DFT results

formula, space group, case, functional, result, measured
ordered K0.5Rb0.5MnF3, Fm-3m, +1.5% biaxial strain in the (001) plane, PBE, density ρ 3.635 g cm⁻³; average distance from each atom to its closest neighbor 2.319 Å; shortest bond length from F to its first coordination sphere 2.114 Å; longest F–X distance (X = first-shell neighbor) 2.170 Å; lattice strain Δd/d0 of the (001) planes -1.106 %, -
CdNi3Ge4S8, Pm, -, PBE, density ρ 3.876 g cm⁻³; average distance from each atom to its closest neighbor 2.270 Å; a-axis lattice constant 9.125 Å; b 3.639 Å; unit-cell edge length c 10.79 Å; cell angle beta (conventional cell) 92.35 °, -
Sn3S2Se, Immm, -, PBEsol, density ρ 5.622 g cm⁻³; average distance from each atom to its closest neighbor 2.877 Å; a-axis lattice constant 4.111 Å; b 5.823 Å; unit-cell edge length c 12.32 Å; avg. NN distance at the Sn site (6 neighbors) 2.908 Å, -
PbMgSeTe, R3m, -, PBEsol, density ρ 6.770 g cm⁻³; average distance from each atom to its closest neighbor 2.908 Å; a-axis lattice constant 4.212 Å; unit-cell edge length c 20.98 Å; avg. NN distance at the Mg site (6 neighbors) 2.881 Å, -
PbSn2Si, R3m, -, PBEsol, density ρ 6.074 g cm⁻³; average distance from each atom to its closest neighbor 2.677 Å; a-axis lattice constant 4.500 Å; unit-cell edge length c 22.11 Å; avg. NN distance at the Pb site (4 neighbors) 2.774 Å, -
SnTe2, Fd-3m, -, LDA, density ρ 6.998 g cm⁻³; average distance from each atom to its closest neighbor 2.959 Å; a-axis lattice constant 11.24 Å; avg. NN distance at the Te site (3 neighbors) 2.959 Å, -
GaFe3O, Pm-3m, -, PBEsol, density ρ 7.837 g cm⁻³; average distance from each atom to its closest neighbor 2.042 Å; a-axis lattice constant 3.772 Å; avg. NN distance at the O site (6 neighbors) 1.886 Å, -
Ag3Cl2Br, P-6m2, -, PBE, density ρ 5.629 g cm⁻³; average distance from each atom to its closest neighbor 2.831 Å; a-axis lattice constant 4.013 Å; unit-cell edge length c 10.04 Å; avg. NN distance at the Ag site (6 neighbors) 2.858 Å, -
HfPbO3, P4mm, -, PBEsol, density ρ 10.20 g cm⁻³; average distance from each atom to its closest neighbor 2.137 Å; a-axis lattice constant 4.107 Å; unit-cell edge length c 4.185 Å; minimum pair distance r_min around Pb sites 2.567 Å, -
SrZnSn2O6, R3, -, PBEsol, density ρ 6.304 g cm⁻³; average distance from each atom to its closest neighbor 2.085 Å; a-axis lattice constant 5.483 Å; unit-cell edge length c 14.76 Å; avg. NN distance at the Sr site (6 neighbors) 2.498 Å, -
Sn2CuAuPt4, Amm2, -, PBEsol, density ρ 16.44 g cm⁻³; average distance from each atom to its closest neighbor 2.748 Å; a-axis lattice constant 4.677 Å; b 5.679 Å; unit-cell edge length c 9.719 Å; avg. NN distance at the Pt site (12 neighbors) 2.842 Å, -
Ta3ZrSi8, Cm, -, PBEsol, density ρ 7.888 g cm⁻³; average distance from each atom to its closest neighbor 2.522 Å; a-axis lattice constant 7.150 Å; b 7.163 Å; unit-cell edge length c 7.282 Å; cell angle beta (conventional cell) 104.2 °, -
GaV3, Cmmm, -, PBE, density ρ 6.618 g cm⁻³; average distance from each atom to its closest neighbor 2.615 Å; a-axis lattice constant 3.180 Å; unit-cell edge length c 8.435 Å; minimum pair distance r_min around Ga sites 2.619 Å, GaV3 (Pm-3n): density = 6.64 g/cm³ (x-ray lattice parameters)
In5As4Sb, R3m, -, PBE, density ρ 5.335 g cm⁻³; average distance from each atom to its closest neighbor 2.694 Å; a-axis lattice constant 4.442 Å; unit-cell edge length c 54.41 Å; avg. NN distance at the In site (4 neighbors) 2.721 Å, -
willemite-II Si3N4, -, +1% biaxial strain in the (001) plane, PBEsol, density ρ 3.433 g cm⁻³; average distance from each atom to its closest neighbor 1.751 Å; shortest bond length from Si to its first coordination sphere 1.751 Å; longest Si–X distance (X = first-shell neighbor) 1.754 Å; lattice strain Δd/d0 of the (001) planes -1.079 %, unstrained Si3N4 (phase not stated): density = 3.1 g/cm³ (bulk)
BeCl2, P3121, -, PBE, density ρ 2.022 g cm⁻³; average distance from each atom to its closest neighbor 2.044 Å; a-axis lattice constant 5.862 Å; unit-cell edge length c 6.615 Å; avg. NN distance at the Cl site (2 neighbors) 2.052 Å, "BeCl2 (orthorhombic, Ibam): density = 1.9 g/cm³ (298 K)"